DFT-PBE predicts that Ga2TaNbN4 [P3m1] (P3m1 chemical order, 20% hetero-pairs) has a relative energy taking the P-6m2 atomic ordering with 40% unlike-species pairs as zero of 33.83 meV atom⁻¹.